Simulation summary

1. AlY2Si2 (space group #71), (1 0 0) facet, 10.2 Å thick: r2SCAN density of states within about 0.2 eV of the Fermi energy 0.595 states/eV per atom
2. BiAu2In (space group #187): PBEsol density of states within about 0.2 eV of the Fermi energy 0.344 states/eV per atom, average Fermi velocity 10.39 10⁵ m/s
3. GaNi2As (space group #31): LDA density of states within about 0.2 eV of the Fermi energy 0.354 states/eV per atom
4. PtMo, (001)-cut slab, ~10 Å slab cut parallel to {10-10} of the hexagonal parent structure, with Ge occupying the outermost Pt sites: vdW-DF-cx density of states within about 0.2 eV of the Fermi energy 0.682 states/eV per atom
5. half-Heusler BiPtLu, (1 1 0) facet, 4.7 Å thick: optB88-vdW (remark: doubtful) density of states within about 0.2 eV of the Fermi energy 0.183 states/eV per atom
6. CdPt2Sr2 (space group #71), (1 0 0) facet, 6.8 Å thick: PBE density of states within about 0.2 eV of the Fermi energy 0.341 states/eV per atom
7. FeLiSSe (space group #156), (11-20) facet, 5.3 Å thick: r2SCAN (remark: doubtful) density of states within about 0.2 eV of the Fermi energy 0.912 states/eV per atom
8. 2H-TaS2 (space group #194), two-dimensional (2D) nanosheet, 2-layer: r2SCAN density of states within about 0.2 eV of the Fermi energy 0.723 states/eV per atom
9. Co2NiSi6 (space group I4/mmm): PBE density of states within about 0.2 eV of the Fermi energy 0.256 states/eV per atom
10. ScCo2Si2 (space group I4/mmm): PBEsol density of states within about 0.2 eV of the Fermi energy 0.504 states/eV per atom
11. VTiO4 (space group #119): LDA density of states within about 0.2 eV of the Fermi energy 0.536 states/eV per atom, spin polarization P close to the Fermi level 91.46 %, maximum local spin moment 1.031 μB
12. 1T-TiSe2 (space group #164), two-dimensional (2D) nanosheet, layer count 1: rev-vdW-DF2 density of states within about 0.2 eV of the Fermi energy 0.289 states/eV per atom
13. Cu3Se2 (space group P-421m), (100) surface, 6.2 Å film: PBEsol density of states within about 0.2 eV of the Fermi energy 0.716 states/eV per atom
14. RhLaGe3 (space group #107), (1 0 0) facet, 4.4 Å thick: PBEsol density of states within about 0.2 eV of the Fermi energy 0.701 states/eV per atom
15. rock-salt NiH, (0 0 1) facet, 5.5 Å thick: LDA (remark: doubtful) density of states within about 0.2 eV of the Fermi energy 0.577 states/eV per atom
16. HfNb3Ti2C6 (space group C2/m), (100) surface, 19.9 Å film: LDA density of states within about 0.2 eV of the Fermi energy 0.265 states/eV per atom